Calculated properties

Task: estimate the HSE06 hybrid DFT result for Rb2Al(IO3)6 (#148).
Answer: calculated band gap in one spin channel 4.76 eV